Simulation summary

When Ba<sub>3</sub>SiI<sub>2</sub> (010) (Fddd) (6.9 Å thick) is calculated with DFT (PBEsol), the surface energy per unit area is 0.29 J/m2.
We ran LDA+U on a neutral lithium vacancy (VLi) in Li<sub>2</sub>CrF<sub>6</sub> (P4<sub>2</sub>/mnm) (36 atoms per supercell) and found that its M<sub>tot</sub> per cell is 7 Bohr magnetons and its maximum local spin moment is 1.929 Bohr magnetons.
We ran DFT (PBEsol) on neutral interstitial boron (B<sub>i</sub>) in Ta<sub>3</sub>W<sub>2</sub>Mo<sub>3</sub> (R-3m) (32-atom cell, μ<sub>i</sub> = μ<sub>i</sub>(pure element)) and found that its defect formation enthalpy ΔH<sub>f</sub> is 1.41 eV.
We ran HSE06 hybrid DFT on Pt<sub>5</sub>PdZn<sub>4</sub> (P4/mmm) and found that its DOS near E<sub>F</sub> (about ±0.2 eV) is 0.297 states/eV per atom.